Computed values

orthorhombic SrPbHf2O6 (Imm2), +2% [001] uniaxial strain, lateral dimensions fixed
functional: DFT-r2SCAN
strain energy: 4.785 meV atom⁻¹
applied uniaxial stress (σ > 0 for tension): 5.316 GPa

rhombohedral Sb2Se2Te (R-3m), uniaxial [0001] strain of -3%
functional: r²SCAN+D3(BJ)
strain energy: 2.733 meV atom⁻¹
applied uniaxial stress (σ > 0 for tension): -1.016 GPa

orthorhombic GaIn4P2As3 (Imm2), (001) biaxial strain, ε∥ = +3%, ε⊥ = 0
functional: SevenNet-l3i5+D3(BJ) (machine-learned potential)
strain energy: 18.40 meV atom⁻¹
average in-plane stress (tensile positive): 3.459 GPa

tetragonal LaLuV2O8 (I-4m2), biaxial ε∥ = -0.5%, (001) plane
functional: PET-MAD-S 1.6 (machine-learned potential)
strain energy: 0.474 meV atom⁻¹
average in-plane stress (tensile positive): -1.102 GPa

tetragonal GaAl2P2Sb (I-4m2), uniaxial [001] strain of -3.6%
functional: DFT-PBEsol
strain energy: 6.807 meV atom⁻¹
applied uniaxial stress (σ > 0 for tension): -2.467 GPa

Al2PSb (R3m), +1.2% biaxial strain in the (0001) plane
functional: DFT (LDA)
strain energy: 2.924 meV atom⁻¹
average in-plane stress (tensile positive): 1.686 GPa

rhombohedral CdZn4SeTe4 (R3m), biaxial ε∥ = +1.2%, (10-10) plane
functional: Stillinger-Weber (force field)
strain energy: 2.188 meV atom⁻¹
average in-plane stress (tensile positive): 1.031 GPa

tetragonal CoPdCu2N (P4/mmm), (001) biaxial strain, ε∥ = -4.5%, ε⊥ = 0
functional: PET-OMat-S (machine-learned potential)
strain energy: 62.94 meV atom⁻¹
average in-plane stress (tensile positive): -22.33 GPa

rhombohedral Sc2CS (R3m), biaxial ε∥ = -1%, (0001) plane
functional: SevenNet-0 (machine-learned potential)
strain energy: 2.398 meV atom⁻¹
average in-plane stress (tensile positive): -2.575 GPa

Mg2Cd2Hg2TeS5 (C2), -1.5% uniaxial strain along [010]
functional: MACE-MPA-0 (machine-learned potential)
strain energy: 0.379 meV atom⁻¹
applied uniaxial stress (σ > 0 for tension): -0.293 GPa

hexagonal BaPdO3 (P6_3mc), uniaxial [11-20] strain of +1.2%
functional: DFT-r2SCAN
strain energy: 0.706 meV atom⁻¹
applied uniaxial stress (σ > 0 for tension): 1.234 GPa

rock-salt cadmium(II) selenide, biaxial ε∥ = -1%, (001) plane
functional: DFT-HSE06
strain energy: 1.924 meV atom⁻¹
average in-plane stress (tensile positive): -1.377 GPa

orthorhombic strontium tin oxide (Cmcm), uniaxial [100] strain of -1.6%
functional: PBEsol+D3
strain energy: 3.192 meV atom⁻¹
applied uniaxial stress (σ > 0 for tension): -4.837 GPa

cubic KAg3ZrSe4 (P-43m), uniaxial [110] strain of +1.6%
functional: AM05
strain energy: 0.179 meV atom⁻¹
applied uniaxial stress (σ > 0 for tension): 0.131 GPa

hexagonal zinc monosulfide, under +1.5% shear between [0001] and [11-20]
functional: DFT-r2SCAN
strain energy: 0.385 meV atom⁻¹
tangential stress: 0.433 GPa

A15 V3Au (Pm-3n), biaxial ε∥ = -1.2%, (001) plane
functional: OFR2
strain energy: 5.778 meV atom⁻¹
average in-plane stress (tensile positive): -5.470 GPa